Simulation summary

We ran RPBE-D3(0) on r²SCAN+rVV10 geometries on a defect-free freestanding 1H-WS$_{2}$ monolayer with one Cl atom on it (as landed) and found that its net magnetic moment is 1 μB.
We ran HSE06 on r²SCAN geometries on an O atom (bonded to 3 In and 1 Zn; to 3 In and 2 Zn without the defect; 3.17 Å from the defect) at interstitial H (charge -1; as a hydroxyl; nearest metals Zn at 2.2 Å, Zn at 2.3 Å, In at 2.5 Å, In at 2.6 Å and In at 2.7 Å) in amorphous InGaZnO$_{4}$ quenched at 270 K/ps (remark: such values missed their lab check; a learned potential made the glass; metals trap two of the electrons, and in HSE06 such forms are almost never as stable as charge +1; includes a lasting rearrangement of the glass) and found that its C_Q(¹⁷O) is 2.04 MHz.
We ran r²SCAN on r²SCAN+rVV10 geometries on a C atom (bonded to 3 H and C) of intact adsorbed acetic acid on ZrO$_{2}$($\bar{1}$11) (monoclinic, hydroxylated, bridging OH at 4.5 nm⁻²) (surface coverage 0.75 nm⁻²) (remark: at best metastable, as a reacted form is lower; a bond of the surface opens) and found that its ground-state Bader charge of C is -0.02 e, its Bader charge on C in the core-hole state, including the charge of the hole is -1.14 e and its number of electrons gained by the adsorbate on core-hole formation from Bader analysis, which overestimates the charge transfer is 0.11.
When the reaction RuO4 → RuO4* (in which the surface's N-Si bond parts) on amorphous Si$_{3}$N$_{4}$ with F and NH surface densities of 4.3 and 4.3 nm⁻², respectively (1.16 nm² periodic slab, gas held at 10 Pa) is calculated with transition-state theory on rev-vdW-DF2//r²SCAN+rVV10 (remark: this method missed its lab check on sticking probabilities; its edge-sharing tetrahedra may be unusually reactive; one patch of a glass that a learned potential made; the product can fall back, so it assumes a further step that takes 1 s; the slab has a lower form; with estimated vibrations), the log10 of net reaction events per site per second at 150 °C, disregarding competing reactions is -14.6, the log10 of net reaction events per site per second at 250 °C, disregarding competing reactions is -14.4, the log10 of net reaction events per site per second at 350 °C, disregarding competing reactions is -14.2 and the log10 of net reaction events per site per second at 450 °C, disregarding competing reactions is -14.0.
When an ordered monolayer of the phosphonic acid C6H7O3P (R-PO(OH)2 → RPO3H* + H*, R = phenyl, H* on a surface anion) on bare monoclinic HfO2(-111) is calculated with optB88-vdW on rev-vdW-DF2 geometries (remark: this kind of calculation missed its lab check; at one density or more, a proton has passed between the heads, so the equation gives their average form; at one density or more, protons moved, so the layer isn't quite the equation's product), the optimal packing density in terms of energy per molecule, comparing 2.29 and 4.58 is 2.29 molecules/nm².
We ran HSE06 on Ge_In with added H near the a-Al$_{2}$O$_{3}$/a-In$_{3}$GaZn$_{2}$O$_{8}$ interface (within non-crystalline In$_{3}$GaZn$_{2}$O$_{8}$, 2.3 Å from interface no. 1) (remark: one site in one model; shallow levels aren't counted) and found that its stable charge state across the a-In$_{3}$GaZn$_{2}$O$_{8}$ band gap is 2 e.
When the aqueous cleavage of the Si-N bond of Si(NH2)F2-NHSiH3 (a cluster model of silicon nitride) by H3PO4 (3 further explicit waters, etchant at 1 mol/L, an alternative to the lowest path found, associative path) is calculated with ωB97M-V/C-PCM//B3LYP-D4 (remark: this method missed its lab check; the vibrations don't confirm a saddle; ωB97M-V's Si-N barriers are far below those from measured etch rates), the Δ‡G at 25 °C (greatest increase from the reactants or any preceding local minimum) is 49.2 kJ mol⁻¹.
We ran r²SCAN-D4//ωB97X-D3(BJ) on the gas-phase dissociation Mo(NtBu)(NH2) → Mo(NtBu) + NH2 (remark: not checked against measurements; a ground state's spin is unsure) and found that its BDE at 0 K is 4.29 eV.
We ran scalar-relativistic CCSD(T) on a free pair of neutral tungsten and lead atoms (for the lowest-energy unrestricted determinant found) (remark: less sure, as one determinant describes the pair poorly; unlike r2SCAN's) and found that its excess of α over β electrons at an interatomic distance of 2 Å is 2.
We ran r²SCAN ΔSCF on HSE06 geometries on a Hf atom (bonded to 6 O at 2.04 to 2.24 Å and 1 Hf at 3.73 Å; 2.1 Å from the defect's centre; 6.0 Å into the amorphous HfO2 from the interface) at an O vacancy (charge 0; 4.4 Å into the amorphous HfO2 from the interface) in a stack of bilayer of a-HfO$_{2}$ on top of a-In$_{3}$GaZn$_{2}$O$_{8}$ (remark: atoms' shifts narrowly missed their lab check; one small model of the interface; the frozen core made Hf's shifts 21% too large in test molecules) and found that its E$_{B}$(Hf 4f, with defect) − E$_{B}$(Hf 4f, same atom without defect) is -0.52 eV.
When wurtzite GaN with Y on 8.33% of the cation sites ((0001) film at +3% biaxial strain, one quasi-random Ga44Y4N48 cell, uniform polarization reversal through the layered hexagonal structure) is calculated with r2SCAN (remark: not checked against measurements), the polarisation switching barrier is 376.9 meV per formula unit and the ΔE between final and initial polarization states, E$_{final}$ − E$_{initial}$, with dopants kept on their original sites is 0.4 meV per formula unit.
When lone Ir adatom on a suspended h-BN sheet, one layer thick, with a tetravacancy of one N and its three neighbours, its 6 edge atoms each saturated with one H (landing site, 74 atoms in the sheet supercell) is calculated with r²SCAN+rVV10, the HOMO level, with the atom-side vacuum level as zero is -5.02 eV and the LUMO energy relative to the vacuum level on the atom's side is -3.71 eV.
We ran optB88-vdW//rev-vdW-DF2 on the reaction Ni(Cp)* → Ni* + (Cp)* on Si-terminated NiSi2(111) (remark: the same calculation in rev-vdW-DF2 missed its lab check) and found that its forward barrier E$_{a}$,fwd, referenced to the adsorbed reactant is 0.49 eV.
When the gas-phase dissociation InMe2Et → InMe2 + C2H5 is calculated with r²SCAN-D4//ωB97X-D3(BJ) (remark: not checked against measurements), the BDE at 0 K is 2.16 eV.
When Cu (copper) in #225 (monocrystalline with (001) top facet, current flow along [110], zero surface specularity) is calculated with r²SCAN + a Boltzmann size-effect model, the ρ$_{film}$ (5 nm, 295 K) is 5.06 μΩ·cm, the ρ$_{film}$ (10 nm, 295 K) is 3.75 μΩ·cm and the ρ$_{film}$ (20 nm, 295 K) is 2.88 μΩ·cm.
When a surface N atom (bonded to H and Al, and to Hf of the adsorbate; 0.1 Å above the adsorbate-free surface's top heavy atom) beside the adsorbed product of the step N-H* + N-Hf(NH2)3* → (N)2Hf(NH2)2* + NH3 (earlier: HfCl4 binds at N-H and loses Cl as HCl, then NH3 replaces the grafted group's Cl with NH2, releasing HCl (three times)) on AlN(10$\bar{1}$0) fully covered with Al-NH$_{2}$ and N-H groups (one NH$_{2}$ per top Al, one H per top N) (surface coverage 1.08 nm⁻²) is calculated with r²SCAN ΔSCF on r²SCAN+rVV10 geometries (remark: its lab check passed, but had no case like this; the product may have lower forms), the N 1s core-level binding energy (CLBE, from the surface's pre-adsorption vacuum level, aligned to one measured peak) is 400.71 eV, the N 1s core-level shift with respect to the substrate line is -0.16 eV, the initial-state term of ΔE$_{B}$(N 1s) relative to the substrate line is -0.42 eV and the final-state contribution to the N 1s core-level shift relative to the substrate peak is 0.26 eV.
When Ti single atom on a free-standing 1H-MoTe$_{2}$ monolayer with a single O-for-Te substitution in the top Te layer (landing site when arriving from above) is calculated with r²SCAN+rVV10 (remark: this method missed its lab check), the signed height from the midplane of the layer, positive above is 1.15 angstrom.
We ran r²SCAN-D4/SMD//B3LYP-D4 on Si–O bond cleavage in Si(OSiH$_{3}$)$_{2}$F-OSiH$_{3}$ (SiO$_{2}$ cluster model) by HF with acetic acid in aqueous solution (with 3 extra waters treated explicitly, 1 mol L⁻¹ preassembled etchant, via an associative path other than the lowest path identified) (remark: this method missed its lab check) and found that its Δ‡G at 25 °C (greatest increase from the reactants or any preceding local minimum) is 48.2 kJ mol⁻¹.
When polar Pca2₁ HfO$_{2}$ with cation-site fractions of 12.5% Ga and 12.5% Nb (zero stress, single Hf$_{24}$Ga$_{4}$Nb$_{4}$O$_{64}$ SQS cell, homogeneous polarization switching with polar and spacer layers interchanged) is calculated with HSE06 on r²SCAN+rVV10 geometries, the calculated energy gap (at the transition state) is 4.83 eV.
When the reaction MoF6 → MoF5* + F* on a-Al$_{2}$O$_{3}$ surface covered with fluorine at 7.2 atoms/nm² (1.11 nm² periodic slab, gas held at 10 Pa) is calculated with transition-state theory on ωB97M-V//r²SCAN+rVV10 (remark: r2SCAN+rVV10 missed its lab check on sticking probabilities; a lower, reacted state exists; includes a rearrangement of the surface; one patch of a glass that a learned potential made; the slab has a lower form), the E$_{a}$(from adsorbed state, 250 °C) in the Arrhenius rate law is 0.09 eV, the log k (base 10, k in s⁻¹) for the surface reaction from the adsorbed state at 250 °C is 12.8 and the log10 of the forward turnover frequency in s⁻¹ at 250 °C, neglecting the reverse reaction is 4.2.
When a Si atom (bonded to 2 O at 1.64 to 1.65 Å and 2 Si at 2.33 to 2.35 Å; 3.9 Å from the defect's centre; 0.8 Å into the Si0.75Ge0.25 from the interface) at interstitial H (charge +1; 1.4 Å into the amorphous SiO2 from the interface) in a stack of Si$_{0.75}$Ge$_{0.25}$(001)/SiO$_{2}$ heterostructure with the Si$_{0.75}$Ge$_{0.25}$ epitaxially strained to Si is calculated with r²SCAN ΔSCF on HSE06 geometries (remark: atoms' shifts narrowly missed their lab check; one small model of the interface; the alloy is an ordered stand-in; the frozen core made Si's shifts 12% too large in test molecules), the E$_{B}$(Si 2p, with defect) − E$_{B}$(Si 2p, same atom without defect) is 0.38 eV.
We ran r²SCAN+rVV10 on the reaction Sn (adatom) + Ga (top layer) → Sn (top layer) + Ga (adatom) (an adatom's exchange into the top layer) on bare GaSb(110) (surface supercell of 1.58 nm²) and found that its ΔZPE‡ is -0.01 eV and its zero-point vibrational energy (ZPVE) correction to the reaction energy is 0.00 eV.
We ran HSE06 on r²SCAN geometries on an In atom (bonded to 5 O at 2.06 to 2.45 Å) in amorphous indium-gallium oxide (2:1 In:Ga) (melt-quench model no. 1, without defects) (remark: such values missed their lab check, which had only other elements; a learned potential made the glass) and found that its ¹¹⁵In quadrupolar coupling constant C_Q is 277 MHz.
We ran r2SCAN on Sc at the Al(111)/TiN(111) coincidence interface with Ti-terminated TiN (preferred site, area per solute 0.90 nm², surface cell ratio 13:12, relative rotation 16.1°, residual TiN strain -1.7% / -1.7%) (remark: an idealized interface, with no sites tried inside the TiN) and found that its solute-to-nearest-Al distance for the Sc solute is 2.80 angstrom, its q$_{Bader}$ of the Sc solute is 1.25 e, its Hirshfeld magnetic moment of the scandium solute is 0.00 μB and its Voronoi cell volume of the Sc solute is 17.0 Å3.
We ran LAK on NaHg$_{2}$ in #191 (geometry optimized at the r²SCAN level) (remark: the lattice has imaginary phonons at 295 K in one or more functionals) and found that its average Fermi velocity is 11.4 ×10⁵ m/s.
When iPrCpH adsorbed on α-cristobalite SiO2(101) with 4.9 single silanols per nm² (molecularly adsorbed at 0.61 per nm²) is calculated with r²SCAN+rVV10 (remark: this method missed its lab check), the E$_{ads}$ (negative for stable adsorption) is -0.78 eV.
We ran harmonic transition-state theory on rev-vdW-DF2 on the reaction MoF5* → MoF4* + F* on Mo(111) (remark: this method missed its lab check on barriers; it probably has a faster way to split; no saddle, as the path falls straight to the products; a reactant or product has no intact minimum; further bonds break past the saddle) and found that its log10 of the reactive sticking probability at 300 °C is 0.0.
We ran B2GP-PLYP-D3(BJ)//ωB97X-D3(BJ) on gaseous SiH (name: silylidyne radical) and found that its adiabatic ionization energy (AIE) is 7.87 eV and its adiabatic electron affinity (AEA) is 1.14 eV.
When the reaction H2O(g) → OH* + H* (dissociative adsorption) at two bonded surface atoms (bare Si and bare Si) on H-covered Si(110) surface, apart from the reacting sites (surface supercell of 1.25 nm²) is calculated with transition-state theory on r²SCAN+rVV10 (remark: this method missed its lab check on barriers), the base-10 logarithm of the per-site rate (s⁻¹, per free site) of barrier crossing from the gas at 1 Torr and 600 °C is 4.8, the base-10 logarithm of the per-site rate (s⁻¹, per free site) of barrier crossing from the gas at 1 Torr and 800 °C is 4.3, the base-10 logarithm of the per-site rate (s⁻¹, per free site) of barrier crossing from the gas at 1 Torr and 1000 °C is 4.1, the common logarithm of the rate constant in s⁻¹ for the adsorbed reactant to cross the barrier at 400 °C is 9.9, the common logarithm of the rate constant in s⁻¹ for the adsorbed reactant to cross the barrier at 600 °C is 10.6 and the common logarithm of the rate constant in s⁻¹ for the adsorbed reactant to cross the barrier at 800 °C is 11.0.
We ran LAK on the O vacancy in W(110)/m-HfO$_{2}$(010)/W(110) (mixed Hf/W site (1 Hf, 2 W), 1.7 Å from the electrode's outermost plane at interface 1, 9.4×10¹³ cm⁻²) (remark: one site in one model; not checked against measurements) and found that its E$_{form}$ (E$_{F}$ = electrode Fermi level, μ referenced to molecular O$_{2}$) is 4.46 eV, its oxygen scavenging energy of this site, with the O ending as an interstitial in the electrode interior (negative = favorable) is 5.26 eV and its ΔE for O transfer from this site to the nearest interface (negative = exothermic) is -0.41 eV.
When monoclinic (P21/c) HfO2 with Al on 6.25% of the cation sites and Nb on 6.25% of the cation sites (stress-free, one quasi-random Hf28Al2Nb2O64 cell) is calculated with r2SCAN (remark: not checked against measurements), the direction-averaged optical permittivity is 4.60.
When Si$_{3}$Ge (space group P-4m2) in which In replaces 1.04% of the Si atoms (3.8×10²⁰ cm⁻³) (ordered alloy, periodic array of neutral dopants, site beside 2 Si and 2 Ge, at the undoped r2SCAN lattice, site symmetry mm2, no spin-orbit coupling) is calculated with LAK on r²SCAN geometries (remark: not checked against measurements; another form is close in energy, and other methods may prefer it), the shift caused by doping in the lowest of the levels split from the top of the valence band is -0.425 eV, the weight of the lowest split VBM level in the spectral function is 7 %, the energy shift upon doping of the second-lowest component of the split valence band maximum is -0.332 eV, the VBM spectral weight (second split component from the bottom) is 12 %, the shift on doping of the third-lowest level into which the valence band edge splits is 0.116 eV and the spectral weight of the third-lowest level into which the valence band edge splits is 42 %.